{"compound": "tetragonal Nb3B2", "space_group": "P4/mbm", "system": "Ti-for-Nb substitution (Ti_Nb) (6-fold site), 1 in 18", "method": "mBEEF", "density of states within about 0.4 eV of the Fermi level [states/eV per atom]": 0.332}
{"compound": "SrCa5Sn10", "space_group": "Amm2", "method": "DFT-PBEsol", "density of states within about 0.4 eV of the Fermi level [states/eV per atom]": 0.399, "shear modulus (Hill average) [GPa]": 20.39, "Young's modulus (Hill average) [GPa]": 52.20, "highest zone-centre vibration of the computed cell [cm⁻¹]": 186.4, "energy of mixing from Sr3Sn5 and Ca3Sn5 in the Cmcm structure [meV/atom]": 10.38, "Poisson's ratio (Hill average)": 0.280}
{"compound": "hexagonal Mg6ZnAl", "space_group": "P-6m2", "system": "Ge-for-Al substitution (Ge_Al), 1 in 6", "method": "DFT (r2SCAN)", "density of states within about 0.4 eV of the Fermi level [states/eV per atom]": 0.346}
{"compound": "tetragonal Sr2Ir3AgSn4", "space_group": "P-4m2", "system": "Cd-for-Ag substitution (Cd_Ag), 1 in 4", "method": "DFT (r2SCAN)", "density of states within about 0.4 eV of the Fermi level [states/eV per atom]": 0.577}
{"compound": "Ti4ZnAl11", "space_group": "P4mm", "system": "Ga substituting for Al (site 6 of 7), 9.09% Ga", "method": "MS1", "density of states within about 0.4 eV of the Fermi level [states/eV per atom]": 0.338}
{"compound": "ZrTaC2", "space_group": "P3m1", "system": "neutral C vacancy (site 3 of 6), 36-atom cell", "method": "MS-PBEl", "density of states within about 0.4 eV of the Fermi level [states/eV per atom]": 0.229}
{"compound": "rhombohedral Cu6Zn", "space_group": "R-3", "system": "Li-for-Zn substitution (Li_Zn), 1 in 4", "method": "DFT-PBEsol", "density of states within about 0.4 eV of the Fermi level [states/eV per atom]": 0.303}
{"compound": "Zr2GaSb3", "space_group": "P-4m2", "method": "optB88-vdW", "density of states within about 0.4 eV of the Fermi level [states/eV per atom]": 0.388}
{"compound": "φ-AgIn2", "space_group": "I4/mcm", "system": "Pt-for-Ag substitution (Pt_Ag), 1 in 8", "method": "DFT (r2SCAN)", "density of states within about 0.4 eV of the Fermi level [states/eV per atom]": 0.363}
{"compound": "tetragonal Ti5Se4", "space_group": "I4/m", "system": "Li-for-Ti substitution (Li_Ti) (12-fold site), 6.67% Li", "method": "rev-vdW-DF2", "density of states within about 0.4 eV of the Fermi level [states/eV per atom]": 0.756}
{"compound": "hexagonal La2AgSi3", "space_group": "P-6m2", "method": "hybrid DFT (HSE06)", "density of states within about 0.4 eV of the Fermi level [states/eV per atom]": 0.401}
{"compound": "trigonal Ag3O", "space_group": "P-31m", "system": "neutral Ag vacancy defect (Vac_Ag), 24-atom cell", "method": "DFT-PBEsol", "density of states within about 0.4 eV of the Fermi level [states/eV per atom]": 0.358}